Computed values

We ran rSCAN on a (110) film of LiZnN (about 10 Å thick, with In for the outermost Li) and found that its electron affinity χ is 3.31 eV.
When a neutral oxygen vacancy defect (VO) (next to 1 Ge and 2 Sn) in SnGeO4 [Pnc2, orthorhombic] (24-atom supercell, referenced to the pure elements) is calculated with MACE-MPA-0 (machine-learned potential), the E_form is 3.88 eV.
When a (100) slab of ThCu2Ge2 (thorium copper germanide) (ca. 8 Å thick, in the ordered crystal's own setting, outermost Cu sites occupied by Ni) is calculated with r2SCAN+SOC (remark: doubtful), the DOS within ~0.2 eV of E_F is 0.613 states/eV per atom.
We ran rev-vdW-DF2 on a freestanding sheet of alpha-germanium(II) selenide [Pnma, orthorhombic] (1 ML) (remark: doubtful) and found that its cleaving energy is 0.46 J m⁻².
When the (100) surface of PdNiGe [Pmn21] (7.8 Å film) is calculated with PBE, the work function φ is 4.77 eV.
When W2MoSi6 [C2/m] is calculated with PBE, the DOS within ~0.2 eV of E_F is 0.085 states/eV per atom.
When Cu substituting for Hf in monoclinic HfO2 [P21/c] (1 in 8) is calculated with rev-vdW-DF2, the total spin magnetic moment of the cell is 1.002 μB and the highest spin magnetic moment among all atomic sites is 0.370 μB.
When AlGa2Nb3N8 (aluminum gallium niobium nitride) [Pm, monoclinic] is calculated with PBE (remark: doubtful: it includes the strain energy of another functional's geometry), the ΔE_mix vs. P-6 Ga3Nb3N8 and P-6 Al3Nb3N8 is 0.412 meV/atom.
When CsSrCl3 [Cm] is calculated with PBEsol+SOC (remark: doubtful: it includes the strain energy of another functional's geometry), the formation enthalpy is -2.33 eV per atom.
When NaLi2H3 [P-3m1] is calculated with HSE06@PBE, the computed E_gap is 4.86 eV.
When a neutral indium vacancy defect (VIn) (site 2 of 2) in InGa2N3 (indium gallium nitride) [P3m1, trigonal] (cell size N_atoms = 36) is calculated with PBEsol, the mean outward NN displacement Δr around the defect is 0.048 Å and the largest host-atom relaxation distance is 0.193 Å.
When ScAl2InO6 (scandium aluminum indium oxide) [R3, rhombohedral] is calculated with PBEsol, the elastic tensor component C44 is 97.05 GPa, the max. Γ phonon freq. (computed cell) is 684.2 cm-1, the ΔE_mix vs. R3 ScIn3O6 and R3 ScAl3O6 is 8.852 meV/atom, the VRH Poisson's ratio is 0.269, the v_L (polycrystal) is 7.887 km/s and the S-wave velocity of the polycrystalline material is 4.432 km/s.